DFT results

Task: estimate the HSE06 result for a (101)-oriented surface of SrRuO4 [I4_1/a] (outermost layer Sr, subsurface O, from the bulk band edges).
Answer: ionization potential 5.30 eV

Q: What does r2SCAN give for a random alloy of CuGa0.5Rh0.5O2 [R-3m]?
A: The alloy mixing energy E_mix is -9.9 meV atom⁻¹, the ΔH_mix/[x(1 − x)] is -0.159 eV per shared site, the mass per unit volume is 6.68 g/cm^3 and the unit-cell volume increase over the Vegard value is 0.1 %.

Q: What does r2SCAN with HSE06 band edges give for Zr replacing Y (ZrY) in YOF [Pnma] (remark: further charges may be stable)?
A: The (0/+) defect level above the top of the valence band is 5.32 eV and the (0/+) defect level below the bottom of the conduction band is 1.33 eV.

Q: What does HSE06 give for a (110)-oriented surface of ordered AgGaTe1.5S0.5 [C2] (outermost layer S, subsurface Ga, from the bulk band edges)?
A: The ionization potential is 5.77 eV.

Task: estimate the r2SCAN with HSE06 band edges result for Al replacing Mg (AlMg) in BaSr2MgSi2O8 [P-3m1] (at the chemical potential limit most favorable to the defect) (remark: further charges may be stable).
Answer: defect formation energy ΔHD,q (q = +1, EF = EV) -3.45 eV and defect formation energy ΔHD,q (q = -1, EF = EV) 9.58 eV

Q: What does r2SCAN with HSE06 band edges give for Li replacing Zn (LiZn) in Cu6Zn3Sn3Se4S8 [Cm] (2a position with (x, y, z) = (0.84, 0, 0.17))?
A: The (-/0) defect level above the top of the valence band is 0.05 eV and the (-/0) defect level below the bottom of the conduction band is 0.88 eV.

Q: What does r2SCAN give for a (110)-oriented surface of Ta4N5 [I4/m] (outermost layer N, subsurface Ta and, on the other side, outermost layer TaN, subsurface TaN)?
A: The average surface formation energy is 2.32 J/m² and the half the trace of the mean surface stress tensor (tensile positive) is 3.0 N/m.

Q: What does HSE06 give for the (001) surface of PrAl3(BO3)4 [C2/c] (ending in O over O and B, from the bulk band edges) (remark: 4f levels left out)?
A: The ionization potential is 8.24 eV.

Task: estimate the r2SCAN result for a (011)-oriented surface of CuCrHfS4 [Imma] (outermost layer half a plane of Cr, subsurface Cu).
Answer: E_vac − EF 4.95 eV

Q: What does r2SCAN with HSE06 band edges give for a vacant O site (VO) in AuAsO4 [C2/c] (crystallographic site 8f, atomic coordinates (0.18, 0.09, 0.78)) (remark: further charges may be stable)?
A: The (-/0) defect level above the top of the valence band is 3.12 eV and the (-/0) defect level below the bottom of the conduction band is 0.60 eV.

Task: estimate the r2SCAN with HSE06 band edges result for N on Sn's site in antifluorite Mg2Sn [Fm-3m] (in the growth that favours it most).
Answer: defect formation energy ΔHD,q (q = +1, EF = EV) 2.81 eV, defect formation energy ΔHD,q (q = 0, EF = EV) 2.87 eV and defect formation energy ΔHD,q (q = -1, EF = EV) 3.19 eV

Q: What does r2SCAN with HSE06 band edges give for a vacant Se site (VSe) in Ag2PSe3 [P2_12_12_1] (Wyckoff site 4a, (x, y, z) = (0.24, 0.2, 0.79), atomic chemical potentials minimizing the defect formation energy)?
A: The defect formation energy ΔHD,q (q = 0, EF = EV) is 0.70 eV, the defect formation energy ΔHD,q (q = -1, EF = EV) is 2.20 eV and the defect formation energy ΔHD,q (q = -2, EF = EV) is 3.28 eV.